Simulation summary

r2SCAN+rVV10 run on pristine β-Si3N4(0001), Pt atom (bonded to 5 C, and to N of the surface) of intact adsorbed Pt(MeCp)Me3, 0.67 nm⁻² coverage (remark: the surface is metastable, as it has a lower form; partly dissociated, with a bond stretched by over 18%; at best metastable, as a reacted form is lower) finished: shortest bond length Pt-C = 1.99 Å, longest bond length Pt-C = 2.51 Å, bond length Pt-N (to the surface) = 2.30 Å, height above the adsorbate-free surface's top heavy atom = 2.1 Å
binary-encounter-Bethe (BEB) theory on G0W0 levels//ωB97X-D3(BJ) run on gaseous cyclohexene (remark: not checked against measurements) finished: electron-impact ionization rate coefficient (Maxwellian electrons, kT = 2 eV) = 3.8e-16 m³/s, electron-impact ionization rate coefficient (Maxwellian electrons, kT = 3 eV) = 3.1e-15 m³/s, electron-impact ionization rate coefficient (Maxwellian electrons, kT = 5 eV) = 2.1e-14 m³/s, electron-impact ionization rate coefficient (Maxwellian electrons, kT = 10 eV) = 1.1e-13 m³/s